{"formula": "RhCu", "sg": "R-3m", "xc": "PBEsol+SOC", "average DOS within approximately ±0.2 eV of the Fermi level [states/eV per atom]": 1.327}
{"formula": "WMoIrCo", "sg": "Pmmm", "case": "biaxially strained by +2.4% in the (001) plane, cell otherwise fixed", "xc": "r2SCAN+SOC", "average DOS within approximately ±0.2 eV of the Fermi level [states/eV per atom]": 0.535, "⟨vF⟩ [10⁵ m/s]": 5.760, "E(ε) − E(0) [meV/atom]": 33.64, "average of the two in-plane principal stresses (tension taken as positive) [GPa]": 15.35}
{"formula": "Au2AgSn2", "sg": "P-3m1", "case": "using the Pd2AgSn2 cell parameters", "xc": "r2SCAN", "remark": "doubtful", "average DOS within approximately ±0.2 eV of the Fermi level [states/eV per atom]": 0.316}
{"formula": "MgTiCu4", "sg": "F-43m", "xc": "LDA", "average DOS within approximately ±0.2 eV of the Fermi level [states/eV per atom]": 0.556}